Simulation summary

| formula | symmetry | case | method | electron work function [eV] |
|---|---|---|---|---|
| AlHf2MgNi4 (10-10) | P-3m1 | 10.7 Å thin film | HSE06 hybrid DFT | 3.72 |